- cubic Y2O3 in Ia-3, F on O's site next to Hf on Y's site, charge -2, spin 1, on the Y site with 6 O at a mean 2.28 Å, about C1 symmetry, nucleus: Y with 6 O at 2.28 to 2.35 Å, 3.75 Å from the atom with the most spin: HSE06 hybrid DFT (remark: hardly checked against measurements for such a metal; the orbital term is left out, and may be large; the isotropic part lacks core polarization) principal ⁸⁹Y hyperfine value (smallest in size) -19.4 MHz, principal ⁸⁹Y hyperfine value (middle in size) -19.6 MHz, principal ⁸⁹Y hyperfine value (largest in size) -22.7 MHz